First-principles data

crystal; space group; case; functional; remark; result
WO3; P21/c; scandium replacing tungsten (Sc_W); DD-RSH-CAM; this charge state isn't settled; "nearest-neighbour Sc–O distance, charge state 0 1.93 Å; magnitude of the Sc displacement from its lattice site for defect charge 0 0.40 Å; nearest-neighbour Sc–O distance, charge state -3 1.98 Å; magnitude of the Sc displacement from its lattice site for defect charge -3 0.07 Å"
HfZrO4; P21; Sc on Zr's site, an ordered alloy; HSE06; -; "nearest-neighbour Sc–O distance, charge state +1 2.01 Å; magnitude of the Sc displacement from its lattice site for defect charge +1 0.30 Å; nearest-neighbour Sc–O distance, charge state -1 2.06 Å; magnitude of the Sc displacement from its lattice site for defect charge -1 0.04 Å"
rhombohedral LaAlO3; R-3c; scandium replacing aluminum (Sc_Al); DD-RSH-CAM; this charge state isn't settled; "nearest-neighbour Sc–O distance, charge state +2 1.90 Å; magnitude of the Sc displacement from its lattice site for defect charge +2 0.20 Å; nearest-neighbour Sc–O distance, charge state +1 2.01 Å; magnitude of the Sc displacement from its lattice site for defect charge +1 0.02 Å; nearest-neighbour Sc–O distance, charge state 0 2.02 Å; magnitude of the Sc displacement from its lattice site for defect charge 0 0.00 Å"